## InGaZnO4 with an amorphous structure, O atom (neighbours Ga at 1.85 Å (which has 4 O), In at 2.10 Å (5 O), In at 2.14 Å (5 O)), defect-free quenched configuration #4, spectral broadening 1 eV, measured ZnO peak used as the energy calibration standard
r²SCAN with a full core hole results
remark: not checked against measurements; a learned potential made the glass
maximum cross-section σ_max of the 1st of 2 O K-edge absorption peaks: 0.98 Mb
O K-edge XANES peak height (absolute cross section, 2nd of 2 peaks): 0.97 Mb